First-principles data

Q: What does HSE06 hybrid DFT give for cristobalite-type AlPO4 (I-4) (+1.5% uniaxial strain along [100])?
A: The c is 7.370 Å, the mass density is 2.077 g/cm³ and the mean transverse strain ε_trans is 0.109 %.
When unstrained AlPO4 (trigonal, P3121) is measured, the density is 2.556 g/cm³ (single crystal, 298 K).